Computed values

Task: estimate the PBEsol on rescaled r2SCAN geometries (VASP) result for Si-site Hf at the (111) ISF in Si (#227) (in the q = 0 charge state) (remark: not checked against measurements; a lower structure may be missing).
Answer: segregation energy at the site closest to the fault plane (negative = bound) -0.696 eV and segregation energy at the lowest-energy site near the fault (negative = bound) -0.711 eV

Q: What does transition-state theory on rev-vdW-DF2//r2SCAN+rVV10 give for the reaction MoCl5 → MoCl5* (between the inhibitors) at a full inhibitor layer of ethanol (bound by EtOH → C2H5O* + ½ H2; 5.7 per nm²) on Ru(0001) (clean surface) (in-plane cell area 1.57 nm², pressure of the gas 10 Pa) (remark: not checked against measurements; from a constrained structure, not a true saddle; the adsorbed precursor is ionized, so this holds only at about one per cell; the inhibitors move aside, over an unknown barrier; the top may be a constrained point on the way into the layer; with estimated vibrations)?
A: The E_a(from adsorbed state, 400 °C) in the Arrhenius rate law is 0.39 eV and the log10(k/s⁻¹) from the adsorbed state at 400 °C is 9.3.

Task: estimate the PBEsol on r2SCAN+rVV10 geometries result for Sc in place of Al paired with O in place of N at the 180° domain wall on (11-20) in wurtzite AlN (the armchair inversion boundary, charge +1, defect at (0.333, 0.667, 0) and (-0.333, 0.333, 0) of the non-polar parent's cell, one defect per 107 Å² of wall, wall moving held flat) (remark: not checked against measurements).
Answer: pristine-wall migration barrier for the same area of wall 1.873 eV

Q: What does HSE06 give for oxygen-deficient ferroelectric o-phase ZrO2 (Pca2_1), uncompensated, O-site vacancy fraction 1.56% (σ = 0, Zr32O63 simulation cell, monodomain, direction 1 = longest axis, direction 3 = +P defined from the fluorite structure) (remark: not checked against measurements)?
A: The piezoelectric tensor element e33 is -1.56 C/m², the piezoelectric tensor element e31 is -1.89 C/m², the piezoelectric tensor element e32 is -1.77 C/m², the piezoelectric tensor element e15 is -0.30 C/m² and the piezoelectric tensor element e24 is 0.64 C/m².

Q: What does r2SCAN on r2SCAN+rVV10 geometries give for one Ar atom in hydrogenated amorphous silicon carbide (SiC:H) with 42% H (modelled as Si40C44H60) (at one cell's lowest site, centred 2.46 Å from the nearest atom of the undisturbed glass, closest contact Ar to H 2.56 Å) (remark: not checked against measurements; the glass is a bond-switching model)?
A: The solution energy (relative to the free gas, negative if bound) is 0.09 eV.

Task: estimate the LDA result for rock-salt MgO with 2 Be for Mg in 16 formula units (one quasi-random cell, (111) film at -2% biaxial strain, space group P1) (remark: not checked against measurements).
Answer: strain energy with respect to the stress-free structure 16.8 meV per formula unit and mean in-plane stress σ_∥ (tension positive) -7.9 GPa

Task: estimate the r2SCAN-D4//ωB97X-D3(BJ) result for gaseous SnH2(AsH3) (name: (arsine)dihydridotin) (remark: not checked against measurements).
Answer: IE_v 7.96 eV, adiabatic ionisation energy 7.47 eV, adiabatic electron affinity 0.93 eV and vertical detachment energy of the anion 1.36 eV

Q: What does r2SCAN give for an O atom (neighbours In at 2.14 Å (which has 5 O), In at 2.19 Å (5 O), In at 2.24 Å (6 O), In at 2.28 Å (6 O)) in amorphous In-Zn mixed oxide with a molar In-to-Zn ratio of 2:1 (defect-free, melt-quenched sample 1) (remark: not checked against measurements; a learned potential made the glass)?
A: The initial-state ΔBE(O 1s) vs. the O mean in the defect-free film is 0.10 eV.